Q: What does a learned potential, on slabs that it relaxed and DFT didn't give for Hg2GaSn (space group I-42d) (face: (0 0 1))?
A: The average surface energy of the equilibrium crystal shape from slabs relaxed with a machine-learned potential rather than DFT is 0.55 J/m², the Wulff area fraction of the main facet family from slabs relaxed with a machine-learning potential but not with DFT is 41 %, the equilibrium morphology flatness from MLFF-optimised slabs without DFT re-optimisation is 1, the Wulff shape elongation (MLIP-relaxed slabs, no DFT relaxation) is 1, the Wulff particle sphericity Ψ (surface slabs relaxed by a machine-learning force field, not DFT) is 0.95 and the relative area of the {001} form in the equilibrium morphology (slabs optimised with a machine-learning force field, not by DFT) is 12 %.

Q: What does r2SCAN+rVV10 give for InGaTeSe (space group P-6m2, no. 187)?
A: The bulk modulus K is 27 GPa.

Task: estimate the r2SCAN+rVV10 result for CuMg2AlTe4 (space group I-42m, no. 121).
Answer: D_calc 4.48 g/cc, energy relative to the most stable decomposition products 26 meV atom⁻¹ and crystal binding energy relative to isolated atoms 3.38 eV/atom

Task: estimate the r2SCAN result for YFe4B (space group P6/mmm, no. 191).
Answer: shear modulus μ 88 GPa and Young's modulus E 221 GPa

Task: estimate the r2SCAN result for CoNi2(0001) (space group P-3m1, no. 164).
Answer: E_vac − EF 4.76 eV

Task: estimate the derived from the study of a defect (r2SCAN, against HSE06's band edges), and from the study of self-trapping (r2SCAN, with the carrier's self-interaction removed) result for the H interstitial (H_i) in hafnium(IV) oxide (space group Pca21, no. 29).
Answer: ΔE for replacing h⁺ with H⁺ -1.19 eV

Q: What does r2SCAN give for NaScTi2Se2S4 (space group C2/m, no. 12)?
A: The bulk modulus K is 30 GPa.

Task: estimate the r2SCAN result for Cu29O16 (space group R-3m, no. 166).
Answer: ΔHf -0.47 eV/atom

Task: estimate the SCAN result for Ba4Ru6O19 (space group I23, no. 197).
Answer: calculated minimum direct energy gap 0.62 eV

Q: What does r2SCAN give for Sr10Ca2Ga4Al10O32Te(1 1 0) (space group I-4, no. 82) (remark: may be polar)?
A: The surface energy is 1.14 J/m².

Q: What does r2SCAN give for rutile TaO2 (space group P42/mnm)?
A: The magnetization M is 0.00 Bohr magnetons per atom.

Q: What does r2SCAN give for the (201) surface of Ti3O4 (space group Cmmm)?
A: The r2SCAN molecular adsorption energy of NH3 is -0.86 eV.

Q: What does r2SCAN+U give for Ac3FeAl2O9(0 0 1) (space group C2/m, no. 12)?
A: The surface energy is 1.57 J/m².

Task: estimate the r2SCAN result for VO2 (space group I4/m).
Answer: shear modulus μ 50 GPa and Young's modulus E 134 GPa

Task: estimate the r2SCAN+rVV10 result for Li7BiGa4O12 (space group Pmn21, no. 31).
Answer: D_calc 4.65 g/cc, energy relative to the most stable decomposition products 26 meV atom⁻¹ and crystal binding energy relative to isolated atoms 4.56 eV/atom

Task: estimate the HSE06 result for W2TeSe3 (space group R3m, no. 160).
Answer: calculated Eg 1.48 eV

Q: What does r2SCAN give for MgBe2(PO4)2 (space group P21/c, no. 14)?
A: The shear modulus μ is 64 GPa and the Young's modulus E is 161 GPa.

Q: What does Boltzmann equation in PET-MAD, on a structure that the potential relaxed and DFT didn't give for VFeRuAl (space group F-43m, no. 216) (temperature: 300) (remark: without scattering by electrons)?
A: The average phonon thermal conductivity at 300 K from Boltzmann transport with an ML potential is 33.75 W m⁻¹ K⁻¹, the largest eigenvalue of the κl tensor at 300 K (MLIP + BTE) is 33.75 W m⁻¹ K⁻¹, the lowest directional lattice thermal conductivity at 300 K from the Boltzmann transport equation with a machine-learning interatomic potential is 33.75 W m⁻¹ K⁻¹, the MLIP-based Boltzmann-transport lattice thermal conductivity anisotropy (highest/lowest direction) at 300 K is 1.00, the direction-averaged LTC in the isotopically pure limit at 300 K (MLP-based phonon BTE) is 36.93 W m⁻¹ K⁻¹ and the 300 K lattice thermal conductivity (LTC) along a from the Peierls–Boltzmann equation using a machine-learned potential is 33.75 W m⁻¹ K⁻¹.

Q: What does HSE06 give for Gd3HfO5N (space group Cmc21, no. 36)?
A: The calculated minimum direct energy gap is 3.13 eV and the bandgap calculated with spin–orbit coupling (SOC) is 3.12 eV.

Q: What does r2SCAN give for CdSe3I2 (space group P-3, no. 147)?
A: The D_calc is 4.57 g/cc, the energy relative to the most stable decomposition products is 32 meV atom⁻¹ and the crystal binding energy relative to isolated atoms is 2.19 eV/atom.

Task: estimate the HSE06 result for Cs2AgCl3 (space group Pnma).
Answer: calculated minimum direct energy gap 4.56 eV

Task: estimate the r2SCAN result for LaMn3Ti4O12 (space group Im-3) (remark: the magnetic order is undecided).
Answer: magnetization M 0.03 Bohr magnetons per atom

Task: estimate the r2SCAN result for lanthanum dysprosium oxide(1 0 0) (space group Pnma, no. 62) (remark: 4f levels left out).
Answer: ionisation energy 5.39 eV

Q: What does r2SCAN give for CsNdIr4Si4 (space group P4/nmm)?
A: The shear modulus μ is 52 GPa and the Young's modulus E is 126 GPa.